compound	symmetry	system	theory	remark	result
amorphous phase of In-Ga-Zn-O with 3:1:1 cation stoichiometry	-	O atom (bonded to 2 In and 2 Zn; 3.47 Å from the defect) at interstitial H (charge +1; as a hydroxyl; nearest metals In at 2.6 Å, In at 2.6 Å, In at 2.6 Å, Ga at 2.7 Å and In at 2.8 Å)	r2SCAN	such values missed their lab check; a learned potential made the glass; includes a lasting rearrangement of the glass	¹⁷O quadrupolar coupling constant C_Q 1.95 MHz; asymmetry η_Q of the quadrupole coupling tensor 0.30
amorphous phase of In-Ga-Zn-O with 2:3:1 cation stoichiometry	-	In atom (neighbours O at 2.14, 2.16, 2.19, 2.24, 2.29 and 2.56 Å; nearest metal Ga at 2.91 Å), defect-free, quenched sample 5	HSE06 ΔSCF on r2SCAN geometries	not checked against measurements; a learned potential made the glass	In 3d BE shift vs. mean In BE of the defect-free film 0.09 eV
C-type Y2O3	-	Fe substituting for Y (FeY), charge +1, spin 2, on the Y site with 6 O at a mean 2.28 Å, about Ci symmetry, nucleus: O with 1 Fe at 1.94 Å and 3 Y at 2.39 to 2.42 Å, 1.94 Å from the atom with the most spin, mean of 2 alike	r2SCAN on HSE06 geometries	in a test radical the isotropic part was over 25% off the all-electron value	a_iso(¹⁷O) -5.41 MHz; electron–nuclear dipolar coupling constant T for ¹⁷O (A∥ = A_iso + 2T) 3.02 MHz
indium gallium oxide (amorphous, 3 In per 1 Ga)	-	O atom (bonded to 2 In and 1 Ga; 2.93 Å from the defect) at an O vacancy (charge +2; the missing O was bonded to 2 In and 2 Ga; nearest metals Ga at 2.0 Å, Ga at 2.1 Å, In at 2.6 Å, In at 2.7 Å and In at 3.6 Å)	r2SCAN	not checked against measurements; a learned potential made the glass; without the cell's charged background, about 0.2 eV higher per unit of positive charge; with the core hole its sign may differ	initial-state O 1s core-level binding energy shift relative to the O average in the defect-free film -0.19 eV; ΔE_B(O 1s, initial state) with respect to the same site in the defect-free cell 0.06 eV
(Be, Zr)-codoped GaN in the rocksalt structure (16.7% and 16.7% of cation sites, respectively)	-	stress-free, one quasi-random Ga32Be8Zr8N48 cell	r2SCAN+rVV10	-	effective coordination number (ECN) of N 4.1; average bond distance of N to its bonded neighbors 1.988 Å
beta-Ga2O3	-	Li–Zn complex (Li_i–Zn_Ga), charge +1, spin 1/2, on the Ga site with 4 O at a mean 1.84 Å, about C1 symmetry, nucleus: Ga with 4 O at 1.81 to 1.90 Å, 1.9 Å from the atom with the most spin	PBEsol on HSE06 geometries	-	⁶⁹Ga nuclear quadrupole coupling eQV_zz/h 25.2 MHz; Voronoi spin population of the atom -0.002 electrons
antimony adatom on aluminum (100)	-	-	r2SCAN+rVV10	-	shortest adatom–Al bond length at the global-minimum site 2.78 Å; Δz from the clean surface's topmost atom, at the most stable binding site 1.84 Å; Bader charge q in the most favorable site -1.35 e; unsigned Hirshfeld spin moment of the adatom in its ground-state adsorption site 0.00 μB
isolated W adatom on Cu(111) with 25% Ni in the top layer	-	-	r2SCAN+rVV10	the added element's arrangement is assumed	shortest distance to an Cu atom at the transition state of the lowest-barrier hop 2.45 Å; adatom z coordinate at the saddle point of the easiest hop, with the clean surface's topmost atom at z = 0 1.91 Å; Bader charge at the transition state for the most favourable hop 0.31 e; unsigned Hirshfeld spin moment of the adatom in the transition state for the easiest hop 3.67 μB
V_O with 2 added H near the a-HfO2/a-InGa3Zn2O8 interface	-	0.7 Å into the amorphous InGa3Zn2O8 from interface 1	TASK	one site in one model; one charge is only metastable; the passivant doesn't stay bonded at the defect; includes a wider rearrangement of the stack; the same calculation in HSE06 missed its lab check	ε(+4/+3) − E_VBM, a-InGa3Zn2O8 3.98 eV
hydroxylated monoclinic ZrO2(-111) with 4.5 bridging OH/nm²	-	reaction O-Zr(C5H5)(NMe2)2* + O3 → O-Zr(C5H5)(NMe2)(NMeCH2-OOOH)* (oxidant's insertion; following O-H* + ZrCp(NMe2)3 → O-Zr(C5H5)(NMe2)2* + HNMe2; the grafted Zr is bonded to two O of the surface), 1.33 nm² cell	RPBE//r2SCAN+rVV10	not checked against measurements; a barrierless path may exist; a lower path may exist; a spin crossing wasn't calculated; an electron probably moves on adsorption; one determinant describes ozone poorly; other bonds change too; the surface has already gained unpaired spins	E_a from the adsorbed state 0.71 eV
NiAl	Pm-3m	K dissolved, rich limits set by the pure elements or spontaneous vacancies, ignoring other compounds	r2SCAN	this method missed its lab check	Q (V_Al mechanism, equilibrium, Ni-rich, from the most stable site) 2.56 eV; equilibrium activation energy for diffusion by the Al vacancy mechanism, relative to its most stable site (Al-rich limit) 3.74 eV
InGaZnO4	P2/m	O–Al complex (O_i–Al_Ga), with its cations ordered, net spin 1 μB at charge -1 and 0 μB at charge -2, in a metastable form at charge -2	r2SCAN	one charge is never the lowest (negative U); the pair isn't bound at some charges; this method missed its lab check	(-/2-) level relative to the valence band maximum 1.53 eV; (-/2-) level's depth below the conduction band minimum 0.27 eV
non-crystalline HfO2 layer over a non-crystalline InGaZn4O7 underlayer	-	O atom (bonded to 1 H at 1.00 Å and 2 Hf at 2.07 to 2.21 Å; bonded to the added H; 2.2 Å into the amorphous HfO2 from the interface) at an O vacancy with added 2 H (charge +4; 1.8 Å into the amorphous HfO2 from the interface) in a stack	HSE06 ΔSCF	atoms' shifts narrowly missed their lab check; one small model of the interface; includes a wider rearrangement of the stack; the passivant doesn't stay bonded at the defect	O 1s binding energy shift relative to the average inside the defect-free amorphous HfO2 2.43 eV
α-Al2O3	R-3c	Rh on Al's site, charge +1, spin 1/2, about C1 symmetry, nucleus: O with 3 Al at 1.86 to 2.00 Å and 1 Rh at 1.95 Å, 1.95 Å from the atom with the most spin	HSE06	-	¹⁷O principal hyperfine coupling constant (smallest in magnitude) 2.26 MHz; ¹⁷O principal hyperfine coupling constant (middle by magnitude) 4.68 MHz; ¹⁷O HFC principal value A_ii (greatest in magnitude) -24.1 MHz; core-polarisation term of the isotropic ¹⁷O HFCC 5.81 MHz
reaction Mo(CH2CHCH2)Cp(CO)2* → Mo(CH2CHCH)Cp(CO)2* + H* on Mo(110) precovered with 4.6 O per nm²	-	1.75 nm² cell	r2SCAN+rVV10//rev-vdW-DF2	the same calculation in rev-vdW-DF2 missed its lab check on clean surfaces' barriers; any barrier to entering the layer is left out	TS energy vs. gas-phase reactant -4.93 eV
GaN (wurtzite), Gd content 33.3% of cation sites	-	(0001) film at -2% biaxial strain, one quasi-random Ga32Gd16N48 cell, uniform polarization reversal through the layered hexagonal structure	r2SCAN	not checked against measurements	ferroelectric switching energy barrier 393.5 meV per formula unit; energy offset of the reversed-polarization state from the starting state, without dopant migration 3.6 meV per formula unit
a single Mg adatom at an A step (with a square microfacet) of Re(0001)	-	-	r2SCAN+rVV10	this method missed its lab check on barriers	activation energy for adatom hopping on the upper terrace 0.081 eV; E_d for hopping along the lower side of the step edge 0.274 eV; barrier for adatom descent by rolling over the step edge, from the upper-edge site 0.475 eV; step-edge (Ehrlich–Schwoebel) barrier for interlayer hopping, descent saddle minus terrace saddle 0.427 eV
Sc–O bond cleavage in ScCl2(H2O)-OSc(OH)2(H2O) (a cluster model of Sc2O3) by H3PO4 in aqueous solution	-	3 further explicit waters, etchant at 1 mol/L, a path on which the metal first binds the new group	ωB97M-V/SMD//B3LYP-D4	this method missed its lab check; includes the metal's uptake of water; the metal may hold too few waters; forms with a further bridge, which can be much lower, were left out	ΔG(separated reactants → reactant complex) at 25 °C -111.2 kJ mol⁻¹; Gibbs free energy change at 25 °C from the separated reactants to transition state 1 (Sc-O bond-forming step) -101.4 kJ mol⁻¹; Gibbs free energy at 25 °C of intermediate Int1 (after the metal binds a new ligand other than water, before bond cleavage) referenced to the infinitely separated reactants -166.2 kJ mol⁻¹; Gibbs free energy of the second intermediate (bond intact, new non-water ligand on the metal) relative to the separated reactants at 25 °C -129.7 kJ mol⁻¹; G(TS3, Sc-O breaking) − ΣG(isolated reactants) at 25 °C -119.9 kJ mol⁻¹; relative free energy of the product complex (PC) at 25 °C, with the sum of the isolated reactants set to zero -138.7 kJ mol⁻¹
C on Si's site near the interface of SiO2 on 4H-SiC(1-100)	-	0.3 Å into the amorphous SiO2 from interface 1, at a site bonded to 1 C + 3 O	HSE06	one site in one model; includes a wider rearrangement of the stack; involves a charge that breaks a bond of the interface's own; this method missed its lab check; includes rebonding	configuration-coordinate difference ΔQ between the 0 and -2 charge states 15.4 amu^½ Å
zeta-Nb2O5	-	C interstitial (C_i)	HSE06	a lower state may be missing; the host's gap is unsure; this method missed its lab check	(4+/3+) level's depth below the conduction band minimum 0.70 eV; (3+/0) level's depth below the conduction band minimum 0.47 eV
N ingress at the Si-terminated (011) face of IrSi	-	axes b < a < c, the most weakly bound atom of an adsorbed layer of 5.1 N atoms/nm² (4 per cell), with the others left on the surface, from its most stable site up to 2.15 Å deep to that 2.15 to 4.3 Å deep	r2SCAN+rVV10 + harmonic transition-state theory on rescaled rev-vdW-DF2 geometries and vibrations	not checked against measurements; the layer reconstructs the surface, and other reconstructions may be lower; a whole plane shifted sideways, so it may depend on the slab's size; metastable, as a structure with another adatom moved lies lower	lg(k/s⁻¹) at 200 °C -6.3; lg(k/s⁻¹) at 300 °C -2.9; lg(k/s⁻¹) at 400 °C -0.5
BN	F-43m	C on N's site next to Mg on B's site, charge +1, spin 1/2, about C1 symmetry, nucleus: N with 4 B at 1.55 to 1.58 Å, 2.39 Å from the atom with the most spin	PBEsol on HSE06 geometries	probably depends on the cell's size	¹⁴N isotropic hyperfine coupling constant 2.47 MHz; ¹⁴N anisotropic hyperfine constant b (A∥ = a + 2b) 2.67 MHz; quadrupolar coupling constant C_Q for nitrogen-14 0.30 MHz; Voronoi spin population of the atom 0.043 electrons
amorphous phase of In-Ga-Zn-O with 4:1:1 cation stoichiometry	-	O atom (bonded to 4 In; to 3 In without the defect; 3.79 Å from the defect) at interstitial H (charge -1; as a hydroxyl; nearest metals Zn at 2.5 Å, In at 2.5 Å, In at 2.7 Å, In at 2.8 Å and In at 3.0 Å)	LAK on r2SCAN geometries	such values missed their lab check; a learned potential made the glass; metals trap two of the electrons, and in HSE06 such forms are almost never as stable as charge +1; includes a lasting rearrangement of the glass	¹⁷O quadrupolar coupling constant C_Q -2.22 MHz
[Co(C2H3O2)(H2O)5]²⁺ + C2H3O2⁻ = [Co(C2H3O2)2(H2O)4]⁺ + H2O (aqueous)	-	ligand, in any protonation state: acetate	ωB97M-V/C-PCM//B3LYP-D4 with no outer waters	the same calculation in ωB97M-V/SMD missed its lab check	binding constant expressed as log10 K at 25 °C 21.3